Simulation summary

cubic NaTaO$_3$ [No. 221], cell parameters taken from NaUO$_3$; TASK (remark: doubtful); electron effective mass m* 0.53 m_0